Crystal	System	Theory	Remark	Highest zone-center phonon frequency [cm-1]
cubic Cs$_2$ZrI$_6$	+0.8% isotropic strain within the (001) plane	DFT (PBEsol)	without LO-TO splitting	182